DFT results

We ran LDA on Al4P3N (space group Pm-3m) (remark: doubtful: the cell and its end members may not have kept one structure) and found that its excess enthalpy over a mechanical mixture of Fm$\bar{3}$m AlN and Fm$\bar{3}$m AlP is 398.1 meV/atom.